First-principles data

At the ωB97M(2)//PBE0-D3(BJ) level, the gas-phase reaction BiMe2(NHtBu) → BiMe2 + NHtBu (remark: not checked against measurements) shows a BDE_298 of 218.7 kJ/mol.

At the r2SCAN+rVV10 level, wurtzite Al0.67Sc0.33N with Hf on 2.08% of the cation sites and C on 2.08% of the anion sites (unstressed, disorder represented by a single Al31Sc16HfCN47 quasirandom cell) shows a mass density of 3.586 g/cc, an effective polar phonon wavenumber perpendicular to c of 611 cm^-1 and an effective polar phonon frequency along the c axis of 475 cm^-1.